Simulation summary

1. polar orthorhombic (Pca21) ZrO₂ with Al on 6.25% of the cation sites and compensating vacancies on 1.56% of the O sites, (111) film at -1% biaxial strain, one quasi-random Zr30Al2O63 cell, uniform polarization reversal with the polar and spacer layers swapping roles: PBEsol (remark: the same calculation in r2SCAN+rVV10 missed its lab check; the polar phase is strongly distorted; real films switch at far lower fields) intrinsic coercive field for forward switching, from the steepest slope of the energy path 4.1 MV/cm, homogeneous-switching coercive field from the path's steepest slope, backward 2.1 MV/cm
2. Ga₂S₃ analogue of monolayer α-In₂Se₃, at +1% biaxial strain, in a form that is polar, but stacked as AbBaC, on the polar form's lattice: LDA (remark: not checked against measurements) ΔE relative to the polar phase 6.86 meV per 5-atom cell
3. the aqueous cleavage of the Si-Si bond of SiH2(OH)-SiH2PH2 (a cluster model of phosphorus-doped silicon) by HF2⁻, 3 further explicit waters, etchant at 1 mol/L, associative path: ωB97M-V/SMD//B3LYP-D4 (remark: this method missed its lab check) gas-phase electronic term ΔE‡_gas of the Gibbs energy of activation at 25 °C -91.1 kJ mol⁻¹, continuum solvation contribution to the Gibbs energy of activation at 25 °C 96.2 kJ mol⁻¹, ΔZPE‡ at 25 °C 7.7 kJ mol⁻¹, thermal enthalpy contribution to the Gibbs free energy of activation at 25 °C -1.8 kJ mol⁻¹, entropic component of the activation free energy (−TΔS, 25 °C) 55.7 kJ mol⁻¹
4. sinoite (Si₂N₂O), nitrogen antisite on the oxygen site next to interstitial hydrogen, charge -1, spin 1/2, about Cs symmetry: PBEsol on HSE06 geometries (remark: this charge is never the stable one) N↑ − N↓ summed over all H atoms 0.09 electrons, N↑ − N↓ summed over all N atoms 0.30 electrons, N↑ − N↓ summed over all O atoms 0.10 electrons, N↑ − N↓ summed over all Si atoms 0.51 electrons
5. gas-phase dissociative electron attachment e⁻ + SeH(NMe2) → Se(NMe2) + H⁻: ωB97M-V//ωB97X-D3(BJ) (remark: not checked against measurements) thermochemical onset at 0 K 1.95 eV
6. a-InGaZnO (In:Ga:Zn = 3:1:1), O atom (bonded to 2 In, 1 Ga and 1 Zn; 3.39 Å from the defect) at interstitial H (charge -1; as H on metal; nearest metals Ga at 1.6 Å, Ga at 2.1 Å, Ga at 3.1 Å, In at 3.2 Å and In at 3.2 Å): HSE06 on r2SCAN geometries (remark: such values missed their lab check; a learned potential made the glass; usually not the lowest form at this charge) NQCC C_Q for ¹⁷O 2.15 MHz
7. a-Ga₂O₃, O atom (bonded to 3 Ga; 3.02 Å from the defect) at interstitial H (charge -1; as H on metal; nearest metals Ga at 1.5 Å, Ga at 2.7 Å, Ga at 2.9 Å, Ga at 3.1 Å and Ga at 3.4 Å): r²SCAN (remark: not checked against measurements; a learned potential made the glass; usually not the lowest form at this charge; without the cell's charged background, about 0.2 eV higher per unit of positive charge; with the core hole its sign may differ) initial-state O 1s core-level binding energy shift relative to the O average in the defect-free film -0.50 eV, O 1s binding energy shift without final-state effects, relative to the same atom in the absence of the defect -0.06 eV
8. free pair of neutral zinc and iridium atoms, lowest electronic state found, relative to the separate atoms: scalar-relativistic ωB97M-V (remark: not checked against measurements) potential energy of interaction with the atoms 0.35 Å apart 8044.9 eV, potential energy of interaction with the atoms 0.4 Å apart 5459.3 eV, potential energy of interaction with the atoms 0.45 Å apart 3837.8 eV, potential energy of interaction with the atoms 0.5 Å apart 2760.1 eV, potential energy of interaction with the atoms 0.6 Å apart 1452.9 eV, potential energy of interaction with the atoms 0.7 Å apart 791.3 eV
9. dried non-crystalline SiO₂ featuring exposed, strained Si sites and free OH groups at an areal density of 1.4 nm⁻², reaction [C6H5N]H* + HfCl4 → [C6H5N]HfCl3* + HCl at a full inhibitor layer of aniline (bound by aniline → C6H6N* + H*; 1.4 per nm²), 1.45 nm² cell: rev-vdW-DF2//r2SCAN+rVV10 (remark: not checked against measurements; from a constrained structure, not a true saddle; one patch of a glass that a learned potential made; the slab has a lower form) apparent barrier (transition state vs. separated reactants) 0.50 eV, transition-state energy relative to the adsorbed state 1.40 eV
10. non-crystalline HfO₂ with 6.7 F atoms per square nanometre, etch step *HfF5 + HCl(g) → *HfF5-Cl + H (on 1 O) (HCl splitting its H-Cl bond), at a site where one Hf atom starts bonded to F at 1.89, F at 2.06, F at 2.09, F at 2.15, F at 2.16, O at 1.96 Å, 1.19 nm² cell: transition-state theory on HSE06-D3(BJ)//r2SCAN+rVV10 (remark: not checked against measurements; one patch of a glass that a learned potential made; one site of one small amorphous model; the surface is metastable, as it has a lower form) log10 of the rate per vacant site in s⁻¹ for barrier crossing from the gas phase, 1 Torr and 25 °C 2.7, log10 of the rate per vacant site in s⁻¹ for barrier crossing from the gas phase, 1 Torr and 250 °C 2.5, log10 of the rate per vacant site in s⁻¹ for barrier crossing from the gas phase, 1 Torr and 600 °C 2.5, base-10 logarithm of the forward rate constant in s⁻¹ at 25 °C, with the adsorbed state as the initial state 5.5, base-10 logarithm of the forward rate constant in s⁻¹ at 250 °C, with the adsorbed state as the initial state 8.1, base-10 logarithm of the forward rate constant in s⁻¹ at 600 °C, with the adsorbed state as the initial state 9.4
11. Ta(CH₃O)₅(a) + H(a) → Ta(CH₃O)₄(a) + CH₃OH(a) on TaSi₂(101̄2) (Si-terminated): r2SCAN+rVV10//rev-vdW-DF2 (remark: this method puts whole depositions too far uphill) Δ_rE for separately adsorbed species 0.50 eV
12. CHCHN* dissociation to CCHN* + H* on the NiAl(110) surface exposing both Al and Ni: r2SCAN+rVV10//rev-vdW-DF2 (remark: not checked against measurements) Δ_rE for separately adsorbed species 0.45 eV
13. tetragonal InCuPt₂ (P4/mmm), (110) top surface, current in that plane and perpendicular to [001], single crystal with fully diffuse surfaces: r2SCAN + a Boltzmann size-effect model (remark: not checked against measurements; its bulk resistivity comes from a calculation that missed its lab check) resistivity of a 5 nm wide square wire at 295 K 45.3 μΩ·cm, resistivity of a 10 nm wide square wire at 295 K 27.6 μΩ·cm, resistivity of a 20 nm wide square wire at 295 K 18.3 μΩ·cm
14. gas-phase dissociative electron attachment e⁻ + Ga(vinyl)3 → Ga(vinyl)2⁻ + C2H3: B2GP-PLYP-D3(BJ)//ωB97X-D3(BJ) (remark: not checked against measurements) thermochemical onset at 0 K 2.43 eV
15. gaseous ReS⁺, quintet, cation of: rhenium monosulfide: r2SCAN-D4//ωB97X-D3(BJ) (remark: the triplet is spin-contaminated, so the true gap may differ much) electronic energy of the triplet state with respect to the quintet state 0.80 eV
16. LuRuGe (Pnma), r2SCAN structure, axes b < a < c: HSE06 Sharvin conductance per unit area through the (111) plane 0.555 ×10¹⁵ S/m²